Computed values

SnAlGa6 [P4/mmm], V_Ga^{0} center (next to 4 Al and 8 Ga), simulation box of 32 atoms by DFT (PBEsol) (remark: doubtful) -> maximum host-atom displacement 0.410 Å
Al4N3P [Pm], F_i^{0} center, simulation box of 32 atoms by r2SCAN meta-GGA -> maximum host-atom displacement 0.194 Å
Os7Yb4Ge6 [Im-3m], B_i^{0} center, simulation box of 34 atoms by r2SCAN meta-GGA -> maximum host-atom displacement 0.295 Å
Zr3TiIn3Se8 [R-3m], neutral Ne interstitial, 30-atom cell by r2SCAN meta-GGA -> maximum host-atom displacement 0.043 Å
MnKSbI6 [P312], Sb_I^{0} center, simulation box of 27 atoms by DFT (PBEsol) -> maximum host-atom displacement 0.461 Å
AlCuZr [P-6m2], B_i^{0} center, simulation box of 36 atoms by r2SCAN meta-GGA -> maximum host-atom displacement 0.207 Å
Mg2Hf2Ti [I4/mmm], neutral H interstitial, 25-atom cell by r2SCAN meta-GGA -> maximum host-atom displacement 0.061 Å
NiIr9Ti2 [P4/mmm], N_i^{0} center, simulation box of 48 atoms by r2SCAN meta-GGA -> maximum host-atom displacement 0.121 Å
LaYSbO2 [I4mm], neutral B interstitial, 25-atom cell by r2SCAN meta-GGA -> maximum host-atom displacement 0.831 Å
Gd4Sr3O9 [R3], Sr_i^{0} center, simulation box of 32 atoms by DFT (PBEsol) -> maximum host-atom displacement 1.401 Å
RbAg3CdC6N6 [P312], neutral Li interstitial, 34-atom cell by DFT (PBEsol) -> maximum host-atom displacement 0.774 Å
Al11PdLa [P-1], O_i^{0} center, simulation box of 26 atoms by r2SCAN meta-GGA -> maximum host-atom displacement 0.124 Å
Ga4P3As [Cc], neutral H interstitial, 32-atom cell by r2SCAN meta-GGA -> maximum host-atom displacement 0.518 Å
Zr2Ti4C5 [R-3m], Ti_i^{0} center, simulation box of 33 atoms by r2SCAN meta-GGA -> maximum host-atom displacement 0.284 Å
Al2SrP2 [P6_3/mmc], Al_i^{0} center, simulation box of 40 atoms by r2SCAN meta-GGA -> maximum host-atom displacement 0.088 Å
In6Ga [C2/m], neutral H interstitial, 28-atom cell by DFT (PBEsol) -> maximum host-atom displacement 0.364 Å